tetragonal In₄BaGe₂ (space group P4₂/mnm), tin incorporated on the germanium sublattice, substitution level 1/8 by PBEsol -> substitution energy -0.1 eV